{"formula": "Ruddlesden-Popper Sr3Fe2O6", "sg": "I4/mmm", "xc": "r2SCAN", "remark": "not the ground state", "density of states within about 0.4 eV of the Fermi level [states/eV per atom]": 0.165, "spin polarisation near the Fermi level [%]": -50.40, "largest spin moment on one atom [μB]": 3.730}
{"formula": "HfTa5N6", "sg": "P-6m2", "xc": "HSE06", "density of states within about 0.4 eV of the Fermi level [states/eV per atom]": 0.135}